compound	space group	theory	E_f [eV per atom]
francium zinc antimonide (Fr₄ZnSb₂)	#166	r2SCAN+SOC	-0.55